DFT results

[DFT (PBEsol)] H-terminated Si(110) (apart from the reaction site), band of the symmetric stretch of H bonded to B and Ge (one mode per cell) at the reacting site after the step B2H6(g) → BH3* + BH3(g) (at two bonded surface atoms (bare Ge and bare Ge)), 1.3 nm² cell (remark: not checked against measurements; the product may have lower forms): IR band intensity per simulation cell (electric field along the surface normal) = 3.1 km/mol
[HSE06 hybrid DFT] V_Ge near the GeO2/Ge(001) interface, 0.1 Å into the amorphous GeO2 from interface 2, at a site bonded to 1 Ge + 3 O (remark: one site in one model; the defect moves or rebonds away from this site): net spin magnetic moment in charge state -1 = 1 Bohr magnetons, shortest distance between neighbouring atoms across the vacancy, O-Ge, charge state -1 = 1.73 Å, Hirshfeld spin moment of the Ge atom carrying the most spin, charge state -1 = 0.43 Bohr magnetons